HfO2 (Pca21), W on Hf's site, charge +1, spin 1/2, about C1 symmetry, nucleus: O with 1 W at 1.93 Å and 2 Hf at 2.21 to 2.22 Å, 1.93 Å from the atom with the most spin / DD-PBE0 on HSE06 geometries (remark: the electron may be partly the host's own) / ¹⁷O isotropic hyperfine coupling constant: -0.15 MHz / uniaxial hyperfine constant b of the oxygen-17 nucleus (A∥ = a + 2b): -9.60 MHz / ¹⁷O quadrupole coupling constant: 4.12 MHz / spin density integrated over the atom's Voronoi cell: 0.062 electrons
sapphire (Al2O3), Mo interstitial defect, charge +2, spin 1, about S6 symmetry, nucleus: O with 4 Al at 1.86 to 1.99 Å, 3.3 Å from the atom with the most spin, mean of 6 alike / PBEsol on HSE06 geometries / ¹⁷O isotropic hyperfine coupling constant: 0.22 MHz / uniaxial hyperfine constant b of the oxygen-17 nucleus (A∥ = a + 2b): -0.21 MHz / ¹⁷O quadrupole coupling constant: 2.23 MHz / spin density integrated over the atom's Voronoi cell: 0.002 electrons
ZrSiO4 (I41/amd), N on O's site next to P on Si's site, charge -1, spin 1/2, about C1 symmetry, nucleus: O with 1 P at 1.55 Å and 2 Zr at 2.25 to 2.27 Å, 2.27 Å from the atom with the most spin / DD-PBE0 on HSE06 geometries (remark: this charge is never the stable one) / ¹⁷O isotropic hyperfine coupling constant: 6.01 MHz / uniaxial hyperfine constant b of the oxygen-17 nucleus (A∥ = a + 2b): -1.23 MHz / ¹⁷O quadrupole coupling constant: -5.24 MHz / spin density integrated over the atom's Voronoi cell: 0.039 electrons
HfSiO4 (I41/amd), La on Hf's site next to interstitial H, charge +1, spin 1/2, about C1 symmetry, nucleus: O with 1 Si at 1.66 Å and 2 Hf at 2.19 to 2.30 Å, 2.24 Å from the atom with the most spin / r²SCAN on HSE06 geometries (remark: the defect's images may have set the spin's place; in a test radical the isotropic part was over 25% off the all-electron value) / ¹⁷O isotropic hyperfine coupling constant: -66.6 MHz / uniaxial hyperfine constant b of the oxygen-17 nucleus (A∥ = a + 2b): -56.5 MHz